Formula, Symmetry, Case, Method, Calculated electronic band gap [eV]
NiTiSi2, P4/nmm, -, vdW-DF3-opt1, 0.00
MnNi5, -, "(10-10) film, about 7 Å thick ({11-20} on the underlying hexagonal axes), with Pt for the outermost Ni", PBEsol+DMFT, 0.00
BiLuO4, I41/a, -, HSE06, 2.48
Al4Ni2PtIr, C2/m, -, HSE06, 0.00
AgBS2, -, "(100)-oriented film, thickness: approx. 13 Å, indexing: ordered cell", HISS, 2.77
Sc2Se(100) surface, Pnma, film thickness 3.6 Å, r²SCAN+D3(BJ)-ATM, 0.00
NbSeTe, R3m, "two-dimensional (2D) nanosheet, 3-layer slab", HSE06+D3(BJ), 0.00
Zn5Sc4Ca(110) surface, P4/mmm, film thickness 9.5 Å, HSE06, 0.00
In4Pd5Zr(101) surface, P4/mmm, film thickness 13.0 Å, HSE12s, 0.00
Ca4IrCu, C2/c, -, HSE06, 0.00
ordered W0.5Mo0.5GeSi, P4/mmm, -, r²SCAN+SOC, 0.00
Y3Ca2LiS6, C2/m, -, HSE06, 0.00
AlIr3V2(110) surface, P4/mmm, film thickness 5.9 Å, PBEsol, 0.00
AlCoRuHf, F-43m, -, HISS, 0.84
Cu8Pt2Rh(100) surface, C2/m, film thickness 12.7 Å, vdW-DF-C09, 0.00
BiLa4P2Te, P2/m, -, OFR2, 0.00